Calculated properties

Task: estimate the GGA-PBEsol result for a Ge_Ga center in Ga1 Ir3 Y2 [R-3m, no. 166] (1 of 4 replaced).
Answer: density of states within about 0.4 eV of the Fermi level 0.627 states/eV per atom

Task: estimate the HSE result for an In_Ge center in Ba1 Ge1 Se4 Sr1 [P2_1/m, no. 11] (1 of 4 replaced) (remark: doubtful: it includes the strain energy of another functional's geometry).
Answer: substitution energy 0.69 eV

Task: estimate the GGA-PBEsol result for In substituting for B in Ga2AlBN4 [P-42m] (1 in 4).
Answer: substitution energy 1.49 eV

Task: estimate the DFT-LDA result for a neutral v_S center (site 2 of 2) in S4 Se3 Si1 Y8 [R-3m, no. 166] (supercell of 32 atoms).
Answer: density of states within about 0.4 eV of the Fermi level 0.413 states/eV per atom